Calculations on ordered Hg$_{0.8}$Mg$_{0.2}$Te (No. 44) with vdW-DF-cx yield a calculated direct gap E$_g$,dir of 0.177 eV.
With TPSS, we obtain for AuIn$_2$Sn$_2$ (No. 107) an atomic volume of 24.4 Å³ per atom.
Calculations on In2GaTe4 (P3m1) with r2SCAN+D3(BJ) yield an electronic density of states near the Fermi level (within about 0.2 eV) of 0.477 states/eV per atom.
With DFT (PBE), we obtain for ZrCd2 (I4/mmm) an atomic volume of 21.7 Å³ per atom.
Calculations on Ba2ScTaO6 (P4/mmm) with DFT (PBE) (remark: without LO-TO splitting) yield a maximum zone-center phonon frequency (no LO-TO splitting) of 722 cm-1.
With PET-OMat-S (machine-learned potential), we obtain for BaCoSO (No. 63) (+2% biaxial strain in the (100) plane) a strain energy E$_s$ of 6.152 meV per atom and a mean biaxial stress (tension positive) of 2.288 GPa.
Calculations on CoPtNi$_6$ (No. 123) with SevenNet-l3i5 (machine-learned potential) yield a lowest optical phonon frequency at Γ (imaginary shown as negative) of 107.0 cm-1.
With DFT (PBE), we obtain for NiPt (No. 187) (remark: doubtful) an average v$_F$ of 2.368 10⁵ m/s.
With MS2, we obtain for rhombohedral Sb (at 6 GPa) (remark: doubtful) an electronic density of states near the Fermi level (within about 0.2 eV) of 0.317 states/eV per atom.
With DFT (PBEsol), we obtain for wurtzite AlSb (P63mc) (-1% biaxial strain in the (11-20) plane) (remark: doubtful) a static ε$_r$ of 12.9. Experimentally, unstrained AlSb (F-43m) has a static permittivity of 11 (300 K).
With PBE+D3, we obtain for Cd$_2$B$_2$O$_5$ (No. 2) (+1.5% biaxial strain in the (010) plane) (remark: doubtful) a harmonic average of the effective mass of holes over crystal directions of 3.849 m_e.
With DFT (PBE), we obtain for HfSi$_3$C$_2$Ge$_2$ (No. 156) (at 8 GPa) an electronic density of states near the Fermi level (within about 0.2 eV) of 0.254 states/eV per atom.